Calculated properties

According to r2SCAN, CuTiGe (space group I4/mmm, #139) has a calculated band gap of 0.00 eV.
At the revPBE0 level, cubic zinc selenide (+2% (110) biaxial strain) shows a calculated band gap of 2.92 eV. When unstrained ZnSe (F-43m) is measured, the band gap is 2.6 eV (0 K).
According to HSE06, Be3ZnO4 (space group I-42m, #121) has a calculated band gap of 6.33 eV.
At the r²SCAN+SOC level, Fe3Al (space group Fm-3m) (+3.6% biaxial strain in the (111) plane) shows a calculated band gap of 0.00 eV. Experimentally, unstrained Fe3Al (Fm-3m) has a band gap of 0 eV (metallic, no gap).
According to HSE06, Pb2GeO4 (space group P1) has a calculated band gap of 2.68 eV.
According to LDA, Au2AgGa (space group P4/mmm) (on the lattice of Pd2AgGa) has a calculated band gap of 0.00 eV.
At the HSE06 level, TiPtSi (space group F-43m) (at 8 GPa) shows a calculated band gap of 1.67 eV.
According to r²SCAN+SOC, ZrTiAg (space group P4/nmm, #129) has a calculated band gap of 0.00 eV.
At the M06-SX level, Sn2SSe3 (space group C2/m) shows a calculated band gap of 1.19 eV.
At the HSE06 level, HgCdSSe (space group Pmm2, #25) shows a calculated band gap of 0.85 eV.
According to HSE03, TaPtAl (space group I4mm, #107) has a calculated band gap of 0.00 eV.
At the BLYP level, Pt4AgCu5 (space group Pmmm) shows a calculated band gap of 0.00 eV.
At the HSE06 level, HgPbS (space group P3m1, #156) (at the lattice parameters of HgSnS) shows a calculated band gap of 0.00 eV.
According to evGW0@r²SCAN, Rb2Mg2PSb (space group P4mm, #99) has a calculated band gap of 2.17 eV.
At the r2SCAN level, Sr2CuAgAl4Si2 (space group C2, #5) shows a calculated band gap of 0.00 eV.
According to PBEsol+SOC, AgGeP (space group R3m) (on the lattice of AuGeP) has a calculated band gap of 0.57 eV.